At the PBE level, L10 AgAu [P4/mmm] (+1% uniaxial strain along [100]) shows a DOS within ~0.2 eV of E_F of 0.285 states/eV per atom, a Fermi velocity averaged over the Fermi surface of 12.28 10⁵ m/s, an energy difference ΔE with respect to the unstrained lattice of 0.242 meV per atom and a uniaxial stress (tension positive) of 0.414 GPa.
At the PBEsol level, tetragonal Al5Mo3 [P4/mmm] (+3% shear strain between [110] and [001]) shows a DOS within ~0.2 eV of E_F of 0.693 states/eV per atom.
At the PBE level, TaCSi [P3212] shows a DOS within ~0.2 eV of E_F of 0.335 states/eV per atom.
At the r2SCAN+rVV10 level, tetragonal ordered FeS0.5Se0.5 [P4mm] (remark: doubtful) shows a DOS within ~0.2 eV of E_F of 0.537 states/eV per atom and a Fermi velocity averaged over the Fermi surface of 3.017 10⁵ m/s.
According to r2SCAN, B2 PtAl [Pm-3m] has a DOS within ~0.2 eV of E_F of 0.306 states/eV per atom and a Fermi velocity averaged over the Fermi surface of 10.81 10⁵ m/s.
According to PBE+SOC, tetragonal zirconium disilicide [I4/mmm] has a DOS within ~0.2 eV of E_F of 0.801 states/eV per atom and a Fermi velocity averaged over the Fermi surface of 4.559 10⁵ m/s.
According to PBE+SOC, hexagonal chromium nitride [P6_3/mmc] has a DOS within ~0.2 eV of E_F of 0.652 states/eV per atom.
At the PBE level, orthorhombic ordered Hf0.5Ti0.5Ge [Cmmm] shows a DOS within ~0.2 eV of E_F of 0.475 states/eV per atom and a Fermi velocity averaged over the Fermi surface of 3.844 10⁵ m/s.
At the PBE level, trigonal CHfNNb [P3m1] (on the lattice of TaNbCN) shows a DOS within ~0.2 eV of E_F of 0.679 states/eV per atom and a Fermi velocity averaged over the Fermi surface of 3.672 10⁵ m/s.
According to LDA, Si2GeC [Cm] (-1% uniaxial strain along [010]) has a DOS within ~0.2 eV of E_F of 0.114 states/eV per atom, an energy difference ΔE with respect to the unstrained lattice of 0.767 meV per atom and a uniaxial stress (tension positive) of -1.520 GPa.
At the WC level, tetragonal Cu2NPPb [P4/mmm] shows a DOS within ~0.2 eV of E_F of 0.577 states/eV per atom.
According to WC, monoclinic Ba2BiS6Sb [C2/m] (remark: doubtful) has a DOS within ~0.2 eV of E_F of 0.166 states/eV per atom.